First-principles data

NbIrSi [F-43m, No. 216]
functional: LDA
hole mass (harmonic mean over directions): 0.361 m_e
shear modulus (Hill average): 90.67 GPa
Young's modulus (Hill average): 240.0 GPa
elastic constant C11: 317.9 GPa
elastic constant C12: 181.2 GPa

Cu2InAlO4 [C2/m, No. 12]
functional: r2SCAN
remark: doubtful
hole mass (harmonic mean over directions): 3.235 m_e

RbCdYBr3Cl3 [P1, No. 1]
functional: LAK
remark: doubtful
hole mass (harmonic mean over directions): 2.825 m_e

Fr2RbBiH5F [I4mm, No. 107]
functional: N12
hole mass (harmonic mean over directions): 1.617 m_e

Cd4HgSe2Te3 [Imm2, No. 44]
functional: r²SCAN+rVV10
hole mass (harmonic mean over directions): 0.158 m_e

Ag4IClBr2 [I-4, No. 82]
functional: HLE16
hole mass (harmonic mean over directions): 0.991 m_e

BaPbSnO4 [Cmcm, No. 63]
functional: PBEsol
remark: doubtful
hole mass (harmonic mean over directions): 1.389 m_e

BaSnS3 [R-3c]
functional: PBEsol
remark: doubtful
hole mass (harmonic mean over directions): 0.584 m_e

Na2LiO3 [Cm, No. 8]
functional: r²SCAN+D3(BJ)
remark: doubtful
hole mass (harmonic mean over directions): 7.518 m_e

MgAg2Te2 [P-3m1, No. 164]
functional: PBEsol
hole mass (harmonic mean over directions): 0.434 m_e
shear modulus (Hill average): 21.46 GPa
Young's modulus (Hill average): 57.14 GPa
elastic constant C11: 79.14 GPa
elastic constant C12: 49.06 GPa

Lu2TeH4 [R-3m, No. 166]
functional: AM05
hole mass (harmonic mean over directions): 0.081 m_e

CuYGeS4 [I-4, No. 82]
functional: TASK
hole mass (harmonic mean over directions): 3.038 m_e